tetragonal ZrNi$_{4}$As$_{2}$ (space group P4$_{2}$/mnm) by r2SCAN → bulk modulus K 187 GPa
orthorhombic Fe$_{2}$GaO$_{2}$(BO$_{3}$) (space group Pbam) by r2SCAN+U → bulk modulus K 177 GPa
rocksalt PbPo by r2SCAN+rVV10 → bulk modulus K 42 GPa
tetragonal MnPd$_{6}$Bi (space group P4/mmm) by r2SCAN → bulk modulus K 152 GPa
orthorhombic BaSi$_{6}$N$_{8}$ (space group Imm2) by r2SCAN+rVV10 → bulk modulus K 174 GPa
Fe4Co8GaSi3 (space group R-3m) by r2SCAN → bulk modulus K 228 GPa
rhombohedral Pd$_{3}$S$_{8}$ (space group R-3) by r2SCAN → bulk modulus K 76 GPa
rhombohedral Ni$_{2}$InSbO$_{6}$ (space group R3) by r2SCAN → bulk modulus K 187 GPa